Simulation summary

triclinic LiCrVP₂O₁₀H₂ [P1]; r2SCAN+U; magnetisation μ_0M 0.27 T
La3Ag2Ga [P4/mmm]; DFT-r2SCAN; magnetisation μ_0M 0.026 T; spin polarisation P(E_F) 21 %
triclinic VY₂CaO₆ [P1]; r2SCAN+U; magnetisation μ_0M 0.090 T
tetragonal NbCrGaO₆ [P4₂nm]; r2SCAN+U; magnetisation μ_0M 0.25 T
monoclinic CrLi₃Na₃Br₈ [C2/m]; r2SCAN+U+rVV10; magnetisation μ_0M 0.13 T
orthorhombic RhY₆S₄ [Cmcm]; DFT-r2SCAN; magnetisation μ_0M 0.021 T; spin polarisation P(E_F) 1 %
orthorhombic Sn₃Pb₄Ce₃ [Cmmm]; DFT-r2SCAN; magnetisation μ_0M 0.048 T; spin polarisation P(E_F) 3 %
NaCeSnCl6 [P-31c]; r2SCAN+U; magnetisation μ_0M 0.044 T